DFT (r2SCAN) predicts that the (110) surface plane of CaMgSi2O6 (space group C2/c, #15) (O termination above Ca) has a calculated surface band gap of 4.04 eV. r²SCAN+rVV10 with HSE06 band edges predicts that a N_Se center in Mg2P2Se6 (space group R-3, #148) has a (−/0) charge transition level above the VBM of 0.09 eV and a (−/0) charge transition level below the CBM of 2.91 eV. r²SCAN with HSE06 band edges predicts that a Be_B center in β-Li3BN2 (at the defect's most favorable μ limit) has an E_f(q = 0, E_F = E_VBM) of 2.23 eV and an E_f(q = -1, E_F = E_VBM) of 3.41 eV. hybrid DFT (HSE06) predicts that the (101) surface plane of MgSe2 (space group Pnnm, #58) (Se termination above Mg, from the bulk band edges) has a valence band maximum below the vacuum level of 5.90 eV. r²SCAN+rVV10 with HSE06 band edges gives a Te_Sb center in YSbS3 (space group P21/m, #11) (remark: further charges may be stable) a (−/+) charge transition level above the VBM of 0.84 eV and a (−/+) charge transition level below the CBM of 0.55 eV. RPA+ on r²SCAN's orbitals predicts that Ga migration by the vacancy mechanism in BeO (wurtzite, on Be's site, paired with a vacancy of Be, charge -1) (remark: this method missed its lab check) has a barrier height for (0 0 1) in-plane migration of 1.87 eV. r²SCAN+rVV10 with HSE06 band edges gives KTbS2 (space group R-3m, #166) a p-type pinning level above the valence band edge of 0.26 eV and an n-type Fermi-level limit below the conduction band edge of -0.66 eV. DFT (r2SCAN) gives the (101) surface plane of BeZnSn2As4 (space group I-42m, #121) (a half layer of Zn termination above As) a surface energy σ of 1.00 J/m^2. r²SCAN with HSE06 band edges predicts that a H_i center in wollastonite (CaSiO3) (space group P-1, #2) (at the defect's most favorable μ limit) has an E_f(q = +1, E_F = E_VBM) of -2.27 eV, an E_f(q = 0, E_F = E_VBM) of 3.18 eV and an E_f(q = -1, E_F = E_VBM) of 6.66 eV. DFT (r2SCAN) gives the (011) surface of Zr2TiN (space group Immm) (ending in half a plane of Ti over Zr) a vacuum work function of 3.62 eV. hybrid DFT (HSE06) gives the (001) surface plane of BaY2S4 (space group Pnma, #62) (S termination above BaS, from the bulk band edges) a valence band maximum below the vacuum level of 6.16 eV. DFT (r2SCAN) gives a V_W (q = 0) center in Pr3WO6(BO3) (space group P63, #173) (μ_W at the W-rich limit) a change in total magnetic moment excluding 4f moments of 0.0 μ_B. DFT (r2SCAN) gives the (11-1) surface of SrP2 (space group P21/c) (ending in P over P and Sr) a perpendicular relaxation of the outermost phosphorus atoms away from the slab's central plane of -1.04 Å. DFT (r2SCAN) predicts that a V_Ti (q = 0) center in n = 2 Ruddlesden–Popper Sr3Ti2O7 (μ_Ti at the Ti-rich limit) has a ΔE_f of 14.39 eV. r²SCAN with HSE06 band edges predicts that a Mg_Cu center in AgCuGa2O4 (space group P-6m2, #187) has a (0/+) charge transition level above the VBM of 1.58 eV and a (0/+) charge transition level below the CBM of 0.06 eV. DFT (r2SCAN) gives the (10-1) surface plane of Ta2Se3 (space group P21/m, #11) (Se termination above Se and Se) a mean in-plane tensile surface stress of 0.8 N/m.